First-principles data

cubic MgS$_2$Zn (F-43m) | HSE06 hybrid DFT | magnetization M: 0.0 Bohr magnetons per atom